Calculated properties

At the HSE06 on r2SCAN geometries level, an O atom (bonded to 3 In and 1 Zn; 2.93 Å from the defect) at interstitial H (charge -1; as a hydroxyl; nearest metals Zn at 2.6 Å, Ga at 2.7 Å, In at 2.7 Å, Zn at 2.8 Å and Ga at 2.8 Å) in amorphous InGaZnO4 (remark: such values missed their lab check; a learned potential made the glass; metals trap two of the electrons, and in HSE06 such forms are almost never as stable as charge +1) shows a ¹⁷O C_Q of 1.67 MHz. At the HSE level, Nb substituting for Mo in an isolated 2H-MoS<sub>2</sub> monolayer biaxially stretched by 2% (remark: such sites, shapes and spins missed their lab check) shows a μ<sub>spin</sub>, net, at charge -1 of 0.0 μ_B, a separation between the Nb atom and its closest neighbour, S, for q = -1 of 2.45 Å and a Bader partial charge on the Nb atom, cell charge -1 of 1.74 e.